Simulation summary

HgTeI (C2/m) by r²SCAN, of the electrons alone, at long wavelengths => optical anisotropy Δn 0.660, refr. index 2.935
α-ZnP2O6 (C2/c) by r²SCANh, of the electrons alone, at long wavelengths => optical anisotropy Δn 0.017, refr. index 1.642 [experimental value: ZnP2O6 (amorphous): refractive index = 1.526 (at 546.1 nm)]
CsLaO2 (P63/mmc) by r²SCANh, of the electrons alone, at long wavelengths => optical anisotropy Δn 0.062, refr. index 1.916
Cu$_2$MgGeSe$_4$ (Pmn2$_1$) by r²SCAN, of the electrons alone, at long wavelengths => optical anisotropy Δn 0.195, refr. index 2.959
cubic KY$_3$F$_{10}$ by r²SCAN0, of the electrons alone, at long wavelengths => optical anisotropy Δn 0.000, refr. index 1.487 [experimental value: refractive index = 1.4856 (cubic, at 600 nm, 300 K)]
RaSrTi$_2$O$_6$ (I4mm) by HSE06, of the electrons alone, at long wavelengths => optical anisotropy Δn 0.116, refr. index 2.184
KMgBO$_3$ (P2$_1$3) by r²SCANh, of the electrons alone, at long wavelengths => optical anisotropy Δn 0.000, refr. index 1.527
Ag$_2$S$_3$ (Fdd2) by HSEsol, of the electrons alone, at long wavelengths => optical anisotropy Δn 0.458, refr. index 2.395
Zn$_2$Sn$_2$SbP$_3$ (P222$_1$) by r²SCAN, of the electrons alone, at long wavelengths => optical anisotropy Δn 0.016, refr. index 3.583
Ti2VO5 (C2/c) by PBEsol+U, on the structure from r²SCAN+U, of the electrons alone, at long wavelengths => optical anisotropy Δn 0.778, refr. index 3.443
InAl$_2$As$_3$ (Cc) by r²SCANh, of the electrons alone, at long wavelengths => optical anisotropy Δn 0.024, refr. index 2.963
Ba$_2$V$_2$O$_7$ (barium pyrovanadate) (P$\bar{1}$) by r²SCANh, of the electrons alone, at long wavelengths => optical anisotropy Δn 0.050, refr. index 1.818